We ran r2SCAN+DMFT on the frontier bands at 600 K on CuNbO3F in P-1 (bands: r2scan, kelvin: 600) and found that its instantaneous local moment √⟨m_z²⟩ from DMFT for the frontier bands is 1 Bohr magnetons.
When the yttrium vanadium oxide YVO3 in #62 (bands: r2scan, kelvin: 600) is calculated with r2SCAN+DMFT on the frontier bands at 600 K, the instantaneous local moment √⟨m_z²⟩ from DMFT for the frontier bands is 1.99 Bohr magnetons.
We ran r2SCAN+DMFT on the frontier bands at 600 K with U = 1.3 eV and J = 0.2 eV on the silver ruthenium oxide AgRuO4 in #88 (u: 1.3, j: 0.2, bands: r2scan, kelvin: 600) and found that its instantaneous local moment √⟨m_z²⟩ from DMFT for the frontier bands is 0.96 Bohr magnetons.